First-principles data

Compound	Space group	Case	Method	Remark	Result
the gas-phase ion-pair formation e⁻ + InF(NH2) → In(NH2)⁺ + F⁻ + e⁻	-	-	r2SCAN-D4//ωB97X-D3(BJ)	not checked against measurements	reaction threshold energy from thermochemistry at 0 K 7.91 eV
Ni2Ga3	No. 164	single-crystalline, (11-20) top surface, in-plane current with I ⟂ [0001], specularity parameter p = 0 at all surfaces	r2SCAN + a Boltzmann size-effect model	not checked against measurements; its bulk resistivity comes from a calculation that missed its lab check	film resistivity ρ at t = 5 nm, T = 295 K 14.6 μΩ-cm; film resistivity ρ at t = 10 nm, T = 295 K 10.9 μΩ-cm; film resistivity ρ at t = 20 nm, T = 295 K 8.63 μΩ-cm
cyclohexene adsorbed on hydroxylated α-Al2O3(0001), with 15.3 bridging OH per nm²	-	adsorbed without dissociation, 0.73/nm²	r2SCAN+rVV10	-	Bader net charge on the adsorbed molecule or its fragments 0.02 e; vacuum level shift upon adsorption 0.09 eV
B2* → 2 B* on Ni/Si-terminated NiSi(111)	-	-	r2SCAN+rVV10//rev-vdW-DF2	not checked against measurements	reaction energy relative to isolated adsorbed species, without coadsorbate interactions -0.68 eV
wz-GaN with Ge and compensating vacancies on 6.25% and 2.08% of the cation lattice sites, respectively	-	fully relaxed, single Ga44Ge3N48 SQS	HSE06	not checked against measurements	k_t^2 1.7 %
PH3(ads) on Ru(0001)	-	-	r2SCAN+rVV10//rev-vdW-DF2	the same calculation in rev-vdW-DF2 missed its lab check; some starts fell apart, so it may be short-lived	chemisorption or physisorption energy (negative if bound) -1.85 eV
F atom loss from the rearranged gas-phase CoFCl2⁺ ion to give CoCl2⁺	-	-	ωB97M-V//ωB97X-D3(BJ)	not checked against measurements	reaction energy for dissociation at 0 K 2.75 eV
rearranged fluorinated m-ZrO2(-111) with surface F, after HF adsorption to a coverage of 6.0 nm⁻²	-	periodic surface cell, 1.33 nm² in area	r2SCAN+rVV10	a rebuilt layer, which a real surface needn't reach; from a provisional projection	mean ICOHP of the intact back bonds to F before the modification (lifted surface Zr bonded to 2 F of the added atoms) -3.72 eV; mean ICOHP of the intact back bonds to F after the modification (lifted surface Zr bonded to 2 F of the added atoms) -3.37 eV
amorphous MoO3 with 4.1 OH per nm² (a model of molybdenum's native oxide)	-	reaction O-[C3H9Si]* + MoO2Cl2 → O-MoOCl2(O[C3H9Si])* at a full inhibitor layer of (dimethylamino)trimethylsilane (bound by SiMe3(NMe2) + H* → SiC3H9* + C2H7N; 2.7 per nm²), 1.46 nm² cell, gas at 10 Pa	transition-state theory on optB88-vdW//r2SCAN+rVV10	not checked against measurements; from a constrained structure, not a true saddle; one patch of a glass that a learned potential made; the product can fall back, so it assumes a further step that takes 1 s; with estimated vibrations	log10 of the net rate per site in s⁻¹ at 250 °C, ignoring competing reactions -10.7; log10 of the net rate per site in s⁻¹ at 400 °C, ignoring competing reactions -11.5; log10 of the net rate per site in s⁻¹ at 550 °C, ignoring competing reactions -12.0
amorphous oxide with a metal composition of In:Ga:Zn = 5:1:6	-	H atom (neighbours Zn at 1.71 Å (which has 3 O), Zn at 1.85 Å (3 O), Zn at 1.96 Å (4 O); nearest O at 2.57 and 2.59 Å; H at 1.96 Å) at an O vacancy holding two H (charge +1; as two H on metals; the missing O was bonded to 4 Zn; nearest metals Zn at 1.8 Å, Zn at 1.9 Å, Zn at 1.9 Å, Zn at 2.1 Å and Ga at 3.5 Å)	LAK on r2SCAN geometries	a learned potential made the glass; the structure isn't a minimum in HSE06; this form is never the stable one in HSE06	s contribution to the local spin moment in the PAW sphere 0.101 electrons
amorphous oxide with a metal composition of In:Ga:Zn = 3:1:2	-	O atom (bonded to 2 In, 1 Ga and 1 Zn; 2.87 Å from the defect) at an O vacancy (charge +2; the missing O was bonded to 2 In and 2 Zn; nearest metals Zn at 1.9 Å, In at 2.2 Å, In at 2.3 Å, Zn at 2.5 Å and In at 3.6 Å)	HSE06 on r2SCAN geometries	such values missed their lab check; a learned potential made the glass	electric quadrupole coupling constant C_Q of the O-17 nucleus -1.67 MHz
reaction TiF* + H* → Ti* + HF* on Si-terminated C49-TiSi2(021) (axes a < c < b)	-	-	harmonic transition-state theory on optB88-vdW//rev-vdW-DF2	the same calculation in rev-vdW-DF2 missed its lab check on barriers; only an estimate, as no saddle converged	log10 of the forward reaction rate per site in s⁻¹ at unit coverages and 200 °C -17.9; log10 of the forward reaction rate per site in s⁻¹ at unit coverages and 300 °C -12.6; log10 of the forward reaction rate per site in s⁻¹ at unit coverages and 400 °C -8.8; log10 of the reverse reaction rate per site in s⁻¹ at unit coverages and 300 °C 8.3
amorphous In-Ga oxide (In:Ga = 3:1)	-	Ga atom (with a share of the trapped electrons; neighbours O at 1.86, 1.87 and 1.99 Å; nearest metal In at 2.79 Å; 1.6 Å from the defect) at an O vacancy (charge 0; the missing O was bonded to 3 In and 1 Ga; nearest metals Ga at 1.6 Å, In at 1.9 Å, In at 2.4 Å, In at 2.5 Å and In at 3.7 Å)	r2SCAN	a learned potential made the glass	gain ΔN_s in sphere-integrated s-state occupation, referenced to the same atom in the defect-free system 0.09
•N=Si2 center near the interface of Si3N4 on Si(001)	-	1.6 Å into the amorphous Si3N4 from interface 1, total charge 0, reaction: N-H + H′2 → N-H′ + HH′	r2SCAN+rVV10	one path at one site in one model; not checked against measurements	ΔE_rxn 0.00 eV
product complex of the gas-phase ligand exchange Ni(CH2CHCH2)Cp + SiH3N(CH3)2 → Ni(N(CH3)2)Cp + SiH3CH2CHCH2	-	spin-zero state	PW6B95-D3(BJ)//ωB97X-D3(BJ)	not checked against measurements	enthalpy change from the free reactants at 298 K 58.4 kJ/mol
SiH3/Si(100)-(2×1) with OH and H on opposite ends of each dimer and every OH on the same side of the row	-	coverage 0.85 per nm², reacted: SiOH4 (with OH from the surface, unbound)	ωB97M-V//r2SCAN+rVV10	not checked against measurements; other products may be lower	reactive adsorption energy relative to the gas-phase molecule (negative = exothermic) -1.09 eV
gaseous Ir(EtCp)(CO)	-	name: carbonyl(ethylcyclopentadienyl)iridium	B2GP-PLYP-D3(BJ)//ωB97X-D3(BJ)	the singlet is spin-contaminated, so the true gap may differ much; a ground state's spin is unsure	relative electronic energy of the singlet (triplet = 0) 0.00 eV
gaseous Ir(N2)⁻	-	singlet, anion of: (dinitrogen)iridium	B2GP-PLYP-D3(BJ)//ωB97X-D3(BJ)	a ground state's spin is unsure	singlet–triplet splitting ΔE_ST (triplet minus singlet, no ZPE) 0.53 eV
IrAl	Pm-3m	slip by [001] on (110), under 2% tensile biaxial strain in the plane	r2SCAN	-	modulus of the Burgers vector for this slip 3.054 Å
aqueous half-reaction [Ge(OH)4] + 2 H⁺ + 2 e⁻ ⇌ [Ge(OH)2(H2O)] + H2O	-	-	ωB97M-V/SMD//B3LYP-D4 with 12 explicit outer waters plus a DLPNO-CCSD(T) correction found without them	the method's mean absolute error on like measurements is 0.09 V	standard reduction potential vs. SHE -0.29 V
supported Ru_2 cluster on θ-TaN(0001) terminated by a complete NH layer at the next N positions	-	most stable cluster geometry obtained, surface reaction not included	PBEsol	the same calculation in r2SCAN+rVV10 missed its lab check; rests on an intact structure that is metastable against reacting with the surface; an idealized termination	per-atom dissociation energy of the supported cluster into isolated adatoms 0.17 eV; energy to remove one atom from the cluster as an isolated adatom 0.34 eV; formation energy per atom with respect to bulk metal 3.93 eV; cluster binding energy per atom with respect to atoms in vacuum (> 0 if bound) 3.84 eV
an isolated pair of neutral Sr and Hg atoms	-	lowest electronic state found, classical scattering by the repulsive part of the potential, by centre-of-mass energy	scalar-relativistic CCSD(T)	not checked against measurements	momentum-transport cross section for collisions at 100 eV 5.46 Å²; momentum-transport cross section for collisions at 300 eV 3.47 Å²; momentum-transport cross section for collisions at 1000 eV 1.99 Å²; momentum-transport cross section for collisions at 3000 eV 1.09 Å²
gaseous Si(NMe2)2(NEtMe)	-	name: bis(dimethylamido)(ethylmethylamido)silicon	ωB97X-D3(BJ)	-	zero-point vibrational energy (ZPVE) 7.575 eV
Li2PdGa	No. 216	-	RPBE + Boltzmann transport with electron-phonon scattering	the same calculation in r2SCAN missed its lab check on Hall coefficients for a constant mean free path	normal Hall coefficient at 295 K (low field, negative for n-type conduction) 0.883 ×10⁻¹⁰ m³/C; phonon-limited μ_H(295 K) 9.1 cm² V⁻¹ s⁻¹